DFT results

cadmium mercury sulfide (CdHg2S3) (space group Cm), -2% biaxial strain in the (100) plane; PBEsol; E_strained − E_unstrained 6.169 meV atom⁻¹; mean biaxial stress (tension positive) -1.878 GPa
tellurium-I, -0.75% biaxial strain in the (10-10) plane; PBEsol; E_strained − E_unstrained 0.765 meV atom⁻¹; mean biaxial stress (tension positive) -0.491 GPa
S7 Se1 Sn2 Ti2 (space group P3m1), +2.4% uniaxial strain along [1-100]; LDA; E_strained − E_unstrained 4.446 meV atom⁻¹; σ (uniaxial, tension positive) 2.908 GPa
MoCrO5S (space group Pm), -1% biaxial strain in the (001) plane; PBE+D3(BJ); E_strained − E_unstrained 0.877 meV atom⁻¹; mean biaxial stress (tension positive) -0.816 GPa
thiospinel CuTi2S4, +2% biaxial strain in the (001) plane, other dimensions held; MACE-MPA-0 (machine-learned potential); E_strained − E_unstrained 9.086 meV atom⁻¹; mean biaxial stress (tension positive) 3.909 GPa
NaLi2Bi3S6 (space group C2/m), +1.5% biaxial strain in the (010) plane; PBE+D4; E_strained − E_unstrained 2.731 meV atom⁻¹; mean biaxial stress (tension positive) 1.288 GPa
scandium indium gallium oxide (Sc2InGaO6) (space group R3), -2.25% biaxial strain in the (10-10) plane, other dimensions held; MACE-MPA-0 (machine-learned potential); E_strained − E_unstrained 14.50 meV atom⁻¹; mean biaxial stress (tension positive) -9.170 GPa
lithium tantalum niobium oxide (Li2TaNbO6) (space group R-3), -2.4% uniaxial strain along [0001]; SevenNet-0 (machine-learned potential); E_strained − E_unstrained 3.494 meV atom⁻¹; σ (uniaxial, tension positive) -4.176 GPa
Ge1 O8 Ti3 (space group P312), -4.5% uniaxial strain along [0001], other dimensions held; PET-OMat-S+D3(BJ) (machine-learned potential); E_strained − E_unstrained 11.81 meV atom⁻¹; σ (uniaxial, tension positive) -3.756 GPa
Ge1 N4 Si1 Sn1 (space group Pm), +2% biaxial strain in the (001) plane; PET-OMAD-S (machine-learned potential); E_strained − E_unstrained 8.516 meV atom⁻¹; mean biaxial stress (tension positive) 5.200 GPa
FeNiB2 (space group Amm2), +0.75% uniaxial strain along [100]; PET-OMat-S (machine-learned potential); E_strained − E_unstrained 0.381 meV atom⁻¹; σ (uniaxial, tension positive) 2.053 GPa
S1 Se1 Sn1, isolated sheet, +2% biaxial strain in its plane; PET-OMAD-S (machine-learned potential); E_strained − E_unstrained 7.753 meV atom⁻¹; average in-plane stress (tensile positive) 1.481 N/m
lithium vanadium chromium oxide (Li2VCrO4) (space group C2/m), +3% uniaxial strain along [001], other dimensions held; PET-OMat-S (machine-learned potential); E_strained − E_unstrained 6.906 meV atom⁻¹; σ (uniaxial, tension positive) 7.646 GPa
cubic cadmium telluride, -1.2% biaxial strain in the (001) plane; SCAN; E_strained − E_unstrained 1.320 meV atom⁻¹; mean biaxial stress (tension positive) -0.504 GPa
C1 N2 Ti2 V1 (space group C2/m), -1% biaxial strain in the (100) plane; CHGNet 0.3.0 (machine-learned potential); E_strained − E_unstrained 1.585 meV atom⁻¹; mean biaxial stress (tension positive) -2.656 GPa
HfNCl (space group R-3m), +1.5% biaxial strain in the (0001) plane; PBE+D3(BJ); E_strained − E_unstrained 5.782 meV atom⁻¹; mean biaxial stress (tension positive) 3.673 GPa
strontium calcium silicide (SrCaSi) (space group Pnma), +2% biaxial strain in the (001) plane, other dimensions held; PET-MAD-S 1.6 (machine-learned potential); E_strained − E_unstrained 6.286 meV atom⁻¹; mean biaxial stress (tension positive) 1.590 GPa
tantalum niobium nitride (TaNb3N4) (space group C2), +2.25% shear strain between [100] and [001]; MACE-MPA-0 (machine-learned potential); E_strained − E_unstrained 3.426 meV atom⁻¹; τ 4.483 GPa
Ga8SnGeO16 (space group P-1), -3% biaxial strain in the (010) plane, other dimensions held; MACE-MPA-0+D3(BJ) (machine-learned potential); E_strained − E_unstrained 26.71 meV atom⁻¹; mean biaxial stress (tension positive) -13.27 GPa
Ag-Au-Ni-Sn compound AgAuNi4Sn4 (space group Pm), -2.4% uniaxial strain along [010]; SevenNet-l3i5 (machine-learned potential); E_strained − E_unstrained 1.827 meV atom⁻¹; σ (uniaxial, tension positive) -1.311 GPa
BaTiO3 (barium titanate) (space group Amm2), -0.8% uniaxial strain along [100]; PET-MAD-S 1.6 (machine-learned potential); E_strained − E_unstrained 0.532 meV atom⁻¹; σ (uniaxial, tension positive) -1.630 GPa
WS2 (tungsten disulfide) (space group P63/mmc), -2.4% biaxial strain in the (0001) plane; MACE-MPA-0+D3(BJ) (machine-learned potential); E_strained − E_unstrained 22.80 meV atom⁻¹; mean biaxial stress (tension positive) -9.058 GPa
AgAlS2 (silver aluminum sulfide) (space group P3m1), +2% uniaxial strain along [1-100], other dimensions held; AM05; E_strained − E_unstrained 2.672 meV atom⁻¹; σ (uniaxial, tension positive) 2.405 GPa
6H-zinc sulfide, +1.6% biaxial strain in the (0001) plane; Stillinger-Weber (force field); E_strained − E_unstrained 2.895 meV atom⁻¹; mean biaxial stress (tension positive) 1.471 GPa